Computed values

At the DFT-r2SCAN level, orthorhombic BaSrPbF₆ [Imm2] (uniaxial [100] strain of -1%) shows a volume of 17.6 Å³/atom.
According to DFT-HSE06, Ir4CuZnGa2 [P4/mmm] (remark: doubtful: it includes the strain energy of another functional's geometry) has a heat of formation of -0.39 eV per atom.
According to DFT-HSE06, cubic TaMo [Fd3̄m] (at the lattice parameters of WMo) has a VRH Poisson's ratio of 0.384, an aggregate compressional wave velocity VP of 5.265 km/s, a shear sound speed (polycrystalline) of 2.288 km/s and a ΘD (elastic) of 307.7 K.
At the MACE-MPA-0 (machine-learned potential) level, trigonal Ti₂Ni₃Si₄ [P3̄m1] shows a heat of formation of -0.38 eV per atom.
According to DFT-PBEsol, tetragonal Ti₂Ni₄InGa [P4/mmm] (remark: without LO-TO splitting) has an ω_max(Γ) of 271 1/cm.
According to DFT-r2SCAN, trigonal Co₆PtGe₄ [P3m1] (-3% biaxial strain parallel to (0001)) (remark: doubtful) has a ΔE vs. the undeformed cell of 20.50 meV per atom and an average in-plane stress (tensile positive) of -8.461 GPa.
According to SOGGA11, tetragonal Fe₅Co₂Ni [P4₂/mmc] (remark: doubtful: it includes the strain energy of another functional's geometry) has a heat of formation of 0.06 eV per atom.
At the TPSSh level, triclinic C₁₆H₁₀O₄S₁₀ [P1̄] shows a theoretical minimum direct band gap of 1.389 eV.